At the r²SCAN with hybrid band edges level, a-Ti₀.₇Y₀.₃O₁.₈₅/4H-SiC (remark: a learned potential made the glass; this method failed a lab check: barrier for electrons) shows a CBO (Ti₀.₇Y₀.₃O₁.₈₅ minus 4H-SiC) of -0.396 eV.
According to r²SCAN+rVV10 with HSE06 band edges, YSi₂ (112̄0) [P6/mmm]/BeP₂ (110) [C2/c] (remark: this method failed a lab check: a barrier's change between two metals on one substrate) has an electron barrier height of 0.77 eV and a hole barrier height of 0.78 eV.